At the PBEsol+DMFT level, Nb2B3 in Imm2 (on the lattice of W2B3) shows a calculated band gap E_g of 0.00 eV.
At the DFT-HSE06 level, InAu₂Sb in Pm, monoclinic (-0.75% strain applied along the [010] axis) (remark: doubtful: it relaxed to a cell whose proportions differ from the given one's by over 8%) shows a calculated band gap E_g of 0.00 eV.